{"compound": "MgNiBi", "space_group": "P4/nmm", "method": "DFT (r2SCAN)", "mean Bader basin volume (Mg) [Å³]": 6.5, "mean Bader basin volume (Ni) [Å³]": 17.2, "mean Bader basin volume (Bi) [Å³]": 35.3}
{"compound": "Cs2SrV4O12", "space_group": "P4/mmm", "method": "DFT (r2SCAN)", "mean Bader basin volume (Cs) [Å³]": 33.7, "mean Bader basin volume (Sr) [Å³]": 17.0, "mean Bader basin volume (V) [Å³]": 7.9, "mean Bader basin volume (O) [Å³]": 17.8}
{"compound": "HfZrCTe", "space_group": "P63mc", "method": "DFT (r2SCAN)", "mean Bader basin volume (Hf) [Å³]": 13.3, "mean Bader basin volume (Zr) [Å³]": 13.8, "mean Bader basin volume (C) [Å³]": 15.7, "mean Bader basin volume (Te) [Å³]": 28.8}
{"compound": "IrPd3B2", "space_group": "C2/m", "method": "DFT (r2SCAN)", "mean Bader basin volume (Ir) [Å³]": 16.6, "mean Bader basin volume (Pd) [Å³]": 15.5, "mean Bader basin volume (B) [Å³]": 6.4}
{"compound": "Fr2NaPuAt6", "space_group": "Fm-3m", "method": "r²SCAN+rVV10", "mean Bader basin volume (Fr) [Å³]": 50.9, "mean Bader basin volume (Na) [Å³]": 9.6, "mean Bader basin volume (Pu) [Å³]": 23.1, "mean Bader basin volume (At) [Å³]": 60.0}
{"compound": "BaGa2Al2", "space_group": "P4/nmm", "method": "DFT (r2SCAN)", "mean Bader basin volume (Ba) [Å³]": 26.1, "mean Bader basin volume (Ga) [Å³]": 27.8, "mean Bader basin volume (Al) [Å³]": 15.9}
{"compound": "Sr3OSe2", "space_group": "C2/c", "method": "r²SCAN+rVV10", "mean Bader basin volume (Sr) [Å³]": 19.7, "mean Bader basin volume (O) [Å³]": 18.6, "mean Bader basin volume (Se) [Å³]": 43.4}
{"compound": "CrMnSi2", "space_group": "P21", "method": "DFT (r2SCAN)", "mean Bader basin volume (Cr) [Å³]": 10.2, "mean Bader basin volume (Mn) [Å³]": 10.9, "mean Bader basin volume (Si) [Å³]": 13.2}
{"compound": "Sr2Au2Sn", "space_group": "C2/c", "method": "DFT (r2SCAN)", "mean Bader basin volume (Sr) [Å³]": 20.0, "mean Bader basin volume (Au) [Å³]": 30.7, "mean Bader basin volume (Sn) [Å³]": 34.5}
{"compound": "ZrTi2Fe4As4", "space_group": "Pm", "method": "DFT (r2SCAN)", "mean Bader basin volume (Zr) [Å³]": 13.8, "mean Bader basin volume (Ti) [Å³]": 10.7, "mean Bader basin volume (Fe) [Å³]": 12.9, "mean Bader basin volume (As) [Å³]": 21.7}
{"compound": "C26H19N3O6", "space_group": "C2", "method": "r²SCAN+rVV10", "mean Bader basin volume (C) [Å³]": 9.6, "mean Bader basin volume (H) [Å³]": 5.9, "mean Bader basin volume (O) [Å³]": 17.9, "mean Bader basin volume (N) [Å³]": 13.5}
{"compound": "BaSr2CaCu", "space_group": "P4/mmm", "method": "DFT (r2SCAN)", "mean Bader basin volume (Ba) [Å³]": 40.8, "mean Bader basin volume (Sr) [Å³]": 32.6, "mean Bader basin volume (Ca) [Å³]": 81.1, "mean Bader basin volume (Cu) [Å³]": 48.7}
{"compound": "Sr4GaON3", "space_group": "Pbca", "method": "DFT (r2SCAN)", "mean Bader basin volume (Sr) [Å³]": 17.7, "mean Bader basin volume (Ga) [Å³]": 13.2, "mean Bader basin volume (O) [Å³]": 20.0, "mean Bader basin volume (N) [Å³]": 18.4}
{"compound": "Nb4C3", "space_group": "R3m", "method": "DFT (r2SCAN)", "mean Bader basin volume (Nb) [Å³]": 13.3, "mean Bader basin volume (C) [Å³]": 11.4}
{"compound": "In", "space_group": "R-3m", "method": "DFT (r2SCAN)", "mean Bader basin volume (In) [Å³]": 27.2}
{"compound": "Y3Ni4Zn2", "space_group": "Amm2", "method": "DFT (r2SCAN)", "mean Bader basin volume (Y) [Å³]": 15.2, "mean Bader basin volume (Ni) [Å³]": 18.4, "mean Bader basin volume (Zn) [Å³]": 17.2}